First-principles data

compound & space group & case & method & DOS within ~0.2 eV of E$_F$ [states/eV per atom] & energy difference ΔE with respect to the unstrained lattice [meV/atom] & uniaxial tensile stress (negative in compression) [GPa] \\
\hline
Zr$_2$SSe$_2$Te & Cm & -1% uniaxial strain along [010] & rVV10 & 0.123 & 0.769 & -0.822 \\